BaPd$_2$Bi [Pmmn] / r²SCAN+rVV10 / unscreened intraband plasma energy 3.51 eV / lowest unscreened intraband plasma energy over electric-field directions 1.71 eV / lowest-energy plasmon 10.40 eV / α$_s$ (opaque sample) 54 % / daylight transmittance of a 10 nm film 36 % / spectral extent of optical hyperbolicity 0.19 eV
Ag$_6$Ga [R$\bar{3}$m] / r²SCAN / unscreened intraband plasma energy 7.93 eV / lowest unscreened intraband plasma energy over electric-field directions 7.63 eV / plasmonic figure of merit −ε′/ε″ at 633 nm 3.5 / α$_s$ (opaque sample) 17 % / daylight transmittance of a 10 nm film 48 % / spectral extent of optical hyperbolicity 0.00 eV
PtAl$_2$ [Pnma] / r²SCAN / unscreened intraband plasma energy 5.69 eV / lowest unscreened intraband plasma energy over electric-field directions 5.44 eV / lowest-energy plasmon 19.01 eV / plasmonic figure of merit −ε′/ε″ at 633 nm 0.05 / α$_s$ (opaque sample) 40 % / daylight transmittance of a 10 nm film 31 %
Zr$_3$Bi [P2$_1$/m] / r²SCAN / unscreened intraband plasma energy 2.70 eV / lowest unscreened intraband plasma energy over electric-field directions 2.03 eV / lowest-energy plasmon 16.67 eV / α$_s$ (opaque sample) 45 % / daylight transmittance of a 10 nm film 24 % / spectral extent of optical hyperbolicity 0.00 eV
ErAl$_3$ [R$\bar{3}$m] / r²SCAN / unscreened intraband plasma energy 4.05 eV / lowest unscreened intraband plasma energy over electric-field directions 3.96 eV / lowest-energy plasmon 15.28 eV / plasmonic figure of merit −ε′/ε″ at 633 nm 0.03 / α$_s$ (opaque sample) 37 % / daylight transmittance of a 10 nm film 14 %
Au6Ga2Sb [C2/m] / r²SCAN / unscreened intraband plasma energy 5.60 eV / lowest unscreened intraband plasma energy over electric-field directions 4.67 eV / lowest-energy plasmon 10.77 eV / plasmonic figure of merit −ε′/ε″ at 633 nm 1.0 / α$_s$ (opaque sample) 24 % / daylight transmittance of a 10 nm film 19 %
V2Ni9Sn [P4/mmm] / r²SCAN / unscreened intraband plasma energy 2.38 eV / lowest unscreened intraband plasma energy over electric-field directions 1.65 eV / lowest-energy plasmon 14.28 eV / plasmonic figure of merit −ε′/ε″ at 633 nm 0.30 / α$_s$ (opaque sample) 33 % / daylight transmittance of a 10 nm film 13 %
Co2RhAl3 [P4/mmm] / r²SCAN / unscreened intraband plasma energy 4.13 eV / lowest unscreened intraband plasma energy over electric-field directions 3.21 eV / lowest-energy plasmon 20.59 eV / α$_s$ (opaque sample) 47 % / daylight transmittance of a 10 nm film 31 % / spectral extent of optical hyperbolicity 0.00 eV
V$_6$Mo$_5$Sb [Immm] / r²SCAN / unscreened intraband plasma energy 3.21 eV / lowest unscreened intraband plasma energy over electric-field directions 2.97 eV / lowest-energy plasmon 22.50 eV / α$_s$ (opaque sample) 37 % / daylight transmittance of a 10 nm film 15 % / spectral extent of optical hyperbolicity 0.00 eV
Ba$_2$Sr$_2$Sn$_{15}$ [R$\bar{3}$m] / r²SCAN / unscreened intraband plasma energy 3.14 eV / lowest unscreened intraband plasma energy over electric-field directions 3.03 eV / lowest-energy plasmon 11.96 eV / plasmonic figure of merit −ε′/ε″ at 633 nm 0.36 / α$_s$ (opaque sample) 30 % / daylight transmittance of a 10 nm film 15 %
V$_2$RuN [P6$_3$/mmc] / r²SCAN / unscreened intraband plasma energy 4.55 eV / lowest unscreened intraband plasma energy over electric-field directions 4.21 eV / lowest-energy plasmon 12.13 eV / plasmonic figure of merit −ε′/ε″ at 633 nm 0.04 / α$_s$ (opaque sample) 32 % / daylight transmittance of a 10 nm film 9 %
LaIrPd [Imma] / r²SCAN / unscreened intraband plasma energy 3.46 eV / lowest unscreened intraband plasma energy over electric-field directions 3.16 eV / lowest-energy plasmon 10.73 eV / plasmonic figure of merit −ε′/ε″ at 633 nm 0.16 / α$_s$ (opaque sample) 41 % / daylight transmittance of a 10 nm film 21 %
AuSc6Se3S2 [C2/m] / r²SCAN / unscreened intraband plasma energy 2.39 eV / lowest unscreened intraband plasma energy over electric-field directions 2.10 eV / lowest-energy plasmon 3.09 eV / transparency window width above the plasmon energy 0.00 eV / plasmonic figure of merit −ε′/ε″ at 633 nm 0.52 / α$_s$ (opaque sample) 46 %
BaGaAl [C2] / r²SCAN / unscreened intraband plasma energy 3.10 eV / lowest unscreened intraband plasma energy over electric-field directions 2.59 eV / lowest-energy plasmon 10.37 eV / α$_s$ (opaque sample) 51 % / daylight transmittance of a 10 nm film 24 % / spectral extent of optical hyperbolicity 0.00 eV
Hf$_6$AuGa [Pm$\bar{3}$] / r²SCAN / unscreened intraband plasma energy 3.08 eV / lowest-energy plasmon 16.32 eV / plasmonic figure of merit −ε′/ε″ at 633 nm 0.40 / α$_s$ (opaque sample) 35 % / daylight transmittance of a 10 nm film 18 % / mean interband ε″ (800–2500 nm) 51
MgHfPdAg [F-43m] / r²SCAN / unscreened intraband plasma energy 5.27 eV / lowest-energy plasmon 12.21 eV / plasmonic figure of merit −ε′/ε″ at 633 nm 0.30 / α$_s$ (opaque sample) 38 % / daylight transmittance of a 10 nm film 43 % / mean interband ε″ (800–2500 nm) 30